B1 magnesium oxide, sodium-for-magnesium substitution adjacent to a scandium-for-magnesium substitution (NaMg–ScMg) | DFT-HSE06 | association energy (> 0 is attractive) for Na_Mg^{-} + Sc_Mg^{+} → (Na_Mg–Sc_Mg)^{0}: 0.51 eV
CdI2-type hafnium disulfide, scandium-for-hafnium substitution (ScHf) | DFT-HSE06 | (0/-) thermodynamic transition level above the valence band edge: 0.03 eV | (0/-) thermodynamic transition level below the conduction band edge: 1.83 eV
tetragonal Ru2EuGe2(0 0 1) slab [No. 139], top layer a half layer of Eu, then Ge | DFT-r2SCAN | sphere-integrated magnetic moment of the topmost europium atoms: 6.83 Bohr magnetons
NaLi3SiO4 [I41/a], Mg on Na's site | r²SCAN with HSE06 band edges (remark: further charges may be stable) | N_unpaired (q = +1): 0.00 | N_unpaired (q = 0): 1
MgBeSn2P4 [I-4], (112) surface, ending in P (out of 3 P) over P, from the bulk band edges | DFT-HSE06 | EA: 3.87 eV
monoclinic TiGe2O6 [No. 15], germanium-on-titanium antisite defect (GeTi), in the growth that favours it most | r²SCAN with HSE06 band edges (remark: further charges may be stable) | defect formation energy at mid-gap: 0.44 eV
chalcopyrite zinc tin nitride | DFT-r2SCAN | formation energy from the elements: -0.08 eV atom⁻¹
rutile germanium dioxide [No. 136], fluorine-for-oxygen substitution adjacent to an interstitial hydrogen atom (F_O–H_i) | DFT-HSE06 | association energy (> 0 is attractive) for F_O^{+} + H_i^{+} → (F_O–H_i)^{2+}: -0.29 eV
L12 Fe3Pt [Pm-3m], Fe migration by the vacancy mechanism, path: the easiest | r²SCAN on a learned potential's paths | diffusion barrier: 0.50 eV
CuGeAsSe [R3m], (10-11) surface, ending in half a plane of Se over Cu | DFT-r2SCAN | E_vac − E_F: 5.32 eV
ferroelectric orthorhombic hafnium oxide, hafnium vacancy (VHf) | DFT-HSE06 | (+/0) thermodynamic transition level above the valence band edge: 1.24 eV | (+/0) thermodynamic transition level below the conduction band edge: 4.84 eV | (0/-) thermodynamic transition level above the valence band edge: 1.52 eV | (0/-) thermodynamic transition level below the conduction band edge: 4.56 eV | (-/2-) thermodynamic transition level above the valence band edge: 1.74 eV | (-/2-) thermodynamic transition level below the conduction band edge: 4.34 eV
B4 zinc oxide, chromium-for-zinc substitution (CrZn) | r²SCAN with HSE06 band edges (remark: further charges may be stable) | N_unpaired (q = +2): 2 | N_unpaired (q = +1): 3
skutterudite Rh2Ge3Se3, arsenic-for-selenium substitution (AsSe), site 18f at 0.02 0.19 0.33 | r²SCAN with HSE06 band edges | (0/-) thermodynamic transition level above the valence band edge: 0.01 eV | (0/-) thermodynamic transition level below the conduction band edge: 0.96 eV
Ba3TiS5 [I4/mcm], Cr on Ti's site | r²SCAN+rVV10 with HSE06 band edges | PL band width W(300 K) for hole capture by the -1 state: 0.41 eV
K3NaTh2O6 [C2/c], N on O's site, site 8f at 0.15 0.27 0.65 | r²SCAN with HSE06 band edges | E_ZPL (electron capture, initial charge 0): 2.71 eV | E_rel (e⁻ capture at q = 0): 0.90 eV | avg. phonon energy (e⁻ capture at q = 0): 50 meV | lower bound to the Huang-Rhys S factor for electron capture at a centre in charge state 0: 18.1 | classical barrier for electron capture by multiphonon emission at a center of charge 0: 0.91 eV | peak photon energy emitted if electron capture by the 0 charge state is radiative: 1.81 eV
tetragonal NbEuNaKO5(0 0 1) slab [No. 129], top layer a half layer of K, then O, from the bulk band edges | DFT-r2SCAN | EA: 3.17 eV
monoclinic zirconia [No. 14], vacancy-assisted diffusion of substitutional fluorine on oxygen sites, q=+1 | DFT-HSE06 | energy barrier for migration within the (1 0 0) plane: 2.69 eV | maximum saddle-point energy of jumps in which the solute moves: 2.16 eV
tetragonal SnBeAg2Se4 [No. 121], tin vacancy (VSn), in the growth that favours it most | r²SCAN+rVV10 with HSE06 band edges (remark: further charges may be stable) | formation energy at the VBM for charge state -1: 2.14 eV | formation energy at the VBM for charge state -2: 3.07 eV | formation energy at the VBM for charge state -3: 4.47 eV
α-Zn2V2O7 [C2/c], Al on Zn's site | r²SCAN with HSE06 band edges (remark: further charges may be stable) | PL band width W(300 K) for hole capture by the 0 state: 0.61 eV
BaYCuTe3 [Cmcm], La on Ba's site | DFT-HSE06 | (+/0) thermodynamic transition level above the valence band edge: 1.13 eV | (+/0) thermodynamic transition level below the conduction band edge: 0.03 eV
orthorhombic Zn3MgO4 [No. 31], oxygen interstitial (O_i) | r²SCAN with HSE06 band edges | emission FWHM at 300 K for electron capture in charge state +1: 0.64 eV
cubic BiNiDy(1 1 1) slab [No. 216], top layer Dy, then Ni, from the bulk band edges | DFT-r2SCAN (remark: 4f levels left out) | EA: 2.73 eV
orthorhombic Al2Sr5As6(1 1 0) slab [No. 55], top layer a half layer of Sr, then As, from the bulk band edges | DFT-HSE06 | E_vac − E_VBM: 2.84 eV
CaF2 [Fm-3m], La on Ca's site next to Y on Ca's site | DFT-HSE06 (remark: the host may rearrange around La_Ca–Y_Ca(-1); the host may rearrange around La_Ca–Y_Ca(-2); at or just beyond a band edge in HSE06) | (-/2-) thermodynamic transition level above the valence band edge: 9.52 eV | (-/2-) thermodynamic transition level below the conduction band edge: -0.07 eV